## bond-switching model of amorphous SiO2 at normal density, one NH3 molecule, most favorable site in one cell, center to nearest glass atom 2.11 Å before insertion, shortest contact after insertion 1.90 Å for N–Si, no thermal motion
r²SCAN+rVV10 results
remark: the glass is a bond-switching model
7th highest harmonic vibrational wavenumber of the guest in the rigid glass: 880 cm-1
8th highest harmonic vibrational wavenumber of the guest in the rigid glass: 780 cm-1
9th highest harmonic vibrational wavenumber of the guest in the rigid glass: 480 cm-1
10th highest harmonic vibrational wavenumber of the guest in the rigid glass: 350 cm-1
11th highest harmonic vibrational wavenumber of the guest in the rigid glass: 250 cm-1

## amorphous InGaZnO4, Zn atom (neighbours O at 1.87, 1.90, 1.96 and 2.32 Å; nearest metal Ga at 3.08 Å; 3.24 Å from the defect) at an O vacancy holding one H (charge 0; as H on metal; the missing O was bonded to 1 In, 1 Ga and 1 Zn; nearest metals Ga at 1.8 Å, Zn at 2.1 Å, In at 2.5 Å, Zn at 2.7 Å and Zn at 3.2 Å)
LAK on r²SCAN geometries results
remark: a learned potential made the glass; it may ionize in a larger cell; this form is never the stable one in HSE06
s contribution to the local spin moment in the PAW sphere: 0.006 electrons
p-projected spin density integrated over the atomic PAW sphere: 0.005 electrons
local d spin magnetization in the PAW sphere: 0.002 electrons